ZnNi4AlP in P4/mmm
functional: rVV10
energy of formation: -0.4 eV per atom

BeZn2Se2Te in P3m1
functional: r2SCAN
energy of formation: -0.7 eV per atom

calcium thioaluminate in P-42m
functional: MACE-MPA-0 (machine-learned potential)
energy of formation: -1.3 eV per atom

ordered Hg0.5Cd0.5S0.5Te0.5 in P3m1
functional: r2SCAN
energy of formation: -0.4 eV per atom

Lu2SSeH2 in P-3m1
functional: PBEsol
energy of formation: -1.5 eV per atom

CsRbTe in P4/nmm
functional: LDA
remark: doubtful: it includes the strain energy of another functional's geometry
energy of formation: -1.0 eV per atom

K4InI3Br2 in C2/m
functional: r2SCAN
energy of formation: -1.7 eV per atom

Cu2HgSiSe4 in I-42m
functional: MS2
remark: doubtful: it includes the strain energy of another functional's geometry
energy of formation: -0.2 eV per atom

BaCa3Pd in Pm-3m
functional: PBEsol
energy of formation: -0.3 eV per atom

Sr3TiSn2O9 in P-3m1
functional: r2SCAN
energy of formation: -2.8 eV per atom

Sr4GeTe5 in I4/mmm
functional: PET-OMat-S (machine-learned potential)
energy of formation: -1.4 eV per atom

Co2AlGe2 in P-3m1
functional: vdW-DF2
energy of formation: -0.1 eV per atom